Simulation summary

SrCaPb6 in P4/mmm; DFT (r2SCAN); energy of mixing from SrPb3 and CaPb3 in the Pm-3m structure: -0.29 meV/atom